Simulation summary

AuCd5 (P-62m), on the lattice of AuAg5 by DFT (PBEsol) -> resistivity at 300 K 4 μΩ cm
AlLuSi$_{2}$ (P$\bar{3}$m1) by DFT (PBEsol) -> resistivity at 300 K 23 μΩ cm
IrTiCa (P4/nmm) by DFT (PBEsol) -> resistivity at 300 K 72 μΩ cm
TaGa2Al (I4/mmm) by DFT (r2SCAN) (remark: doubtful) -> resistivity at 300 K 34 μΩ cm
CuIn (P6/mmm) by DFT (PBEsol) -> resistivity at 300 K 9 μΩ cm
InCa$_{3}$O (Pm$\bar{3}$m) by DFT (r2SCAN) (remark: doubtful: two programs disagree under PBEsol) -> resistivity at 300 K 74 μΩ cm
InHf$_{4}$B$_{2}$P (P$\bar{6}$m2) by DFT (PBEsol) -> resistivity at 300 K 48 μΩ cm
GaRh$_{2}$Zr (I4/mmm) by DFT (PBEsol) -> resistivity at 300 K 16 μΩ cm
SrMg2PtZn (I4mm) by DFT (r2SCAN) -> resistivity at 300 K 14 μΩ cm
HfRh2Zn (Fm-3m), on the lattice of HfAu2Zn by DFT (PBEsol) -> resistivity at 300 K 24 μΩ cm
RuMo (P$\bar{6}$m2) by DFT (r2SCAN) -> resistivity at 300 K 18 μΩ cm
zirconium monosilicide (Cmcm) by DFT (r2SCAN) -> resistivity at 300 K 21 μΩ cm [experimental value: ZrSi (B27, Pnma): resistivity = 49.4 μΩ cm]
AgCu (Fd$\bar{3}$m) by DFT (r2SCAN) -> resistivity at 300 K 3 μΩ cm
Au7Sn (Fm-3m), on the lattice of Pt7Sn by DFT (r2SCAN) -> resistivity at 300 K 9 μΩ cm
MgZnAl (Imma) by DFT (r2SCAN) -> resistivity at 300 K 9 μΩ cm
NiZrGe (P4/nmm) by DFT (r2SCAN) -> resistivity at 300 K 39 μΩ cm